crystal, space group, method, average volume per atom [A^3/atom]
Ba2CN2ICl, Cm, r2SCAN+rVV10, 28.5